DFT results

Pca2_1 ZrO2 (101) slab in vacuum (8 cation layers), polar c axis, in-plane lattice parameters relaxed, as-cut surface areas, clean surfaces, faces labeled by the as-cut polarization | r2SCAN+rVV10 (remark: not checked against measurements; the film left that phase as it relaxed, and what it became depends on the search) | lower principal in-plane strain from the bulk's lattice (positive if tensile) -4.97 % | higher principal in-plane strain from the bulk's lattice (positive if tensile) 2.48 % | energy gained by relaxing the in-plane lattice 33.1 meV per cation